DFT results

DFT-LDA run on calcium iron lead oxide Ca2FePbO6 in I4/m (remark: not the ground state) finished: net magnetic moment = 0.2 μB per atom
r2SCAN meta-GGA run on intermetallic FePd8Cu2 in C2/m, +2% biaxial strain in (001), no Poisson relaxation finished: net magnetic moment = 0.5 μB per atom
r2SCAN meta-GGA run on cesium lithium chromium bromide Cs2LiCrBr6 in P-3m1, two-up, one-down spin sequence finished: net magnetic moment = 0.1 μB per atom
GGA-PBEsol run on intermetallic Fe2Pt3Mn2 in C2/m (remark: not the ground state) finished: net magnetic moment = 1.9 μB per atom
HSE06 hybrid DFT run on Ti4CoAg3 in P4/mmm finished: net magnetic moment = 0.6 μB per atom
r2SCAN meta-GGA run on strontium nickel rhenium oxide Sr2NiReO6 in Fm-3m finished: net magnetic moment = 0.3 μB per atom
r2SCAN meta-GGA run on barium lanthanum iron sulfide BaLa2FeS5 in I4/mcm, AFM, alternating (101) planes finished: net magnetic moment = 0.0 μB per atom
DFT-LDA run on lead copper oxide PbCu3O4 in Pc finished: net magnetic moment = 0.0 μB per atom